GGA-PBEsol predicts that YNiAl₄Ge₂(112̄0) [R3̄m] (film thickness 4.1 Å) has a density of states within about 0.2 eV of the Fermi energy of 0.369 states/eV per atom.